Simulation summary

PBE predicts that the (100) B27 TiSi surface (t$_{film}$ = 6.5 Å) (remark: doubtful) has a density of states within about 0.2 eV of the Fermi energy of 0.540 states/eV per atom.